Simulation summary

crystal, case, method, remark, result
"Ga-doped 3C-SiC (F-43m, 7.6×10²⁰ cm⁻³, 1.56% of Si sites substituted)", "periodic array of neutral dopants, at the undoped r2SCAN lattice, no spin-orbit coupling", r2SCAN meta-GGA, not checked against measurements, "change in VBM energy due to doping, with the host atom cores as reference 0.106 eV; retained spectral weight at the valence band maximum (VBM) 81 %; projection of the VBM state onto Ga 4.4 %; doping-induced conduction band edge shift (aligned at the host cores) 0.054 eV; Bloch spectral weight of the CB edge 99 %; projection of the CBM state onto Ga 1.0 %"
heavily Si-doped GaN (P6₃mc) at a doping level of 9.2×10²⁰ cm⁻³ (2.08% of Ga replaced), "periodic array of neutral dopants, at the undoped r2SCAN lattice, no spin-orbit coupling", HSE06 on r2SCAN geometries, not checked against measurements, "change in VBM energy due to doping, with the host atom cores as reference -0.044 eV; retained spectral weight at the valence band maximum (VBM) 95 %; projection of the VBM state onto Si 0.2 %; doping-induced conduction band edge shift (aligned at the host cores) -0.135 eV; Bloch spectral weight of the CB edge 100 %; projection of the CBM state onto Si 0.6 %"